compound; system; functional; remark; result
a parallel bilayer of GaSe-type GaTe in AbbA AbbA stacking; sites lettered from the bottom, anions in capitals; HSE06-D3(BJ) on r2SCAN+rVV10 geometries; "not checked against measurements; sensitive to the layer spacing, which this method didn't relax"; ΔE vs. AbbA BccB stacking 146.70 meV per unit cell
bilayer of GaSe-type Ga2SSe (S-Ga-Ga-Se from the bottom) on GaSe-type Ga2SSe (Se-Ga-Ga-S from the bottom) midway between AbbA BccB and AbbA CaaC stacking; stacking written from the bottom layer up, anion sites capitalized; optB86b-vdW; "not checked against measurements; sensitive to the choice of valence shells"; "ΔE vs. AbbA BccB stacking 15.72 meV per unit cell; perpendicular distance between facing atomic planes of neighbouring layers 3.210 angstrom"